Ti3O3N2 (Cm), at 600 K by r2SCAN => κ_ph ∥ a 4.1 W/mK, LTC along the b-axis 5.3 W/mK, κ_L,c 5.3 W/mK
KNa₂BN₂ (I4/mmm, No. 139), at a temperature of 300 K by r2SCAN => κ_ph ∥ a 3.3 W/mK, LTC along the b-axis 3.3 W/mK, κ_L,c 2.3 W/mK
Ba₂ZnBiP (P2₁/m, No. 11) by r2SCAN+rVV10 => root mean square displacement (RMSD) of Bi along the crystallographic a axis at 298 K 0.121 Å, rms vibrational amplitude of Bi in the b direction at 298 K 0.101 Å, rms vibrational amplitude of bismuth in the c direction at 298 K 0.129 Å, root mean square displacement (RMSD) of P along the crystallographic a axis at 298 K 0.115 Å, rms vibrational amplitude of P in the b direction at 298 K 0.107 Å, rms vibrational amplitude of phosphorus in the c direction at 298 K 0.121 Å
Ba₂CaSnS₄ (P2/m, No. 10) by r2SCAN + spin-orbit coupling => intrinsic Seebeck coefficient at 900 K with DOS scattering -637 μV/K
RbLuSe₂ (R3̄m, No. 166) by r2SCAN and r2SCAN+rVV10 => low-frequency dielectric constant 11
sulphohalite (Na₆(SO₄)₂ClF) by r2SCAN => energy above the convex hull 0.0 meV/atom, cohesive energy per atom 4.17 eV/atom, D_calc 2.53 g cm⁻³; vs experiment: density 2.5 g/cm³ (sulphohalite)
CaSnTeO6 (P312), at 300 K by r2SCAN => median mean free path of heat carriers 41 nm, median group velocity of heat-carrying phonons 3.0 km s⁻¹, median relaxation time of heat-carrying phonons 13 ps
HfOSe (P2₁3, No. 198) by HSE06 => ε_∞ 7.16, optical refractive index 2.67, birefringence Δn 0.000, sub-bandgap reflectance 0.208, electronic polarisability 7.85 Å³ per formula unit
Ag₂CdO₄ (I4₁/a, No. 88), at a temperature of 300 K by r2SCAN => 50% thermal conductivity accumulation frequency at 100 nm grain size 71 cm-1, 90% thermal conductivity accumulation frequency at 100 nm grain size 230 cm-1
NaCa2Al2(PO4)2(OH)F4·2H2O (P21/m), at 300 K by r2SCAN => frequency below which phonons contribute 50% of κ_L 65 cm-1, frequency below which phonons contribute 90% of κ_L 193 cm-1
antifluorite dicalcium stannide, conduction electrons by HSE06 + spin-orbit coupling => max. power factor/τ (T = 300 K) 7.4 ×10¹⁰ W/(m K² s), max. power factor/τ (T = 600 K) 21 ×10¹⁰ W/(m K² s), max. power factor/τ (T = 900 K) 38 ×10¹⁰ W/(m K² s)
Ag3BiSe4 (C2/m) by r2SCAN => largest phonon frequency in the Brillouin zone 198 cm-1
YCu₄Al₈ (I4/mmm, No. 139) by r2SCAN => rms vibrational amplitude of yttrium in the c direction at 298 K 0.071 Å, u_rms,⊥c(Y, 298 K) 0.068 Å, rms vibrational amplitude of copper in the c direction at 298 K 0.077 Å, u_rms,⊥c(Cu, 298 K) 0.086 Å, rms vibrational amplitude of aluminum in the c direction at 298 K 0.086 Å, u_rms,⊥c(Al, 298 K) 0.077 Å
Li2ZrTeO6 (R3) by r2SCAN => centre of the most intense infrared absorption band 662 cm-1, infrared intensity I_IR of the strongest IR-active phonon 1912 km/mol, sum of IR intensities 9852 km/mol, largest ω_LO among the polar modes 831 cm-1
Bi₂Ge₂O₇ (C2/m, No. 12), p-type conduction by HSE06 + spin-orbit coupling => thermopower S with 1e+18 carriers/cm³ at 600 K 665 μV/K, thermopower S with 1e+19 carriers/cm³ at 600 K 467 μV/K, thermopower S with 1e+20 carriers/cm³ at 600 K 272 μV/K, thermopower S with 1e+21 carriers/cm³ at 600 K 105 μV/K
Pd₃P₂Se₆S₂ (P3̄m1, No. 164) by r2SCAN+rVV10 => largest phonon frequency in the Brillouin zone 729 cm-1, highest long-wavelength LO phonon frequency ω_LO 729 cm-1, average phonon frequency 201 cm-1, Debye temperature Θ_D based on the mean phonon frequency ⟨ω⟩ 386 K, maximum phonon gap width Δω_max 301 cm-1, ZPVE 37.4 meV/atom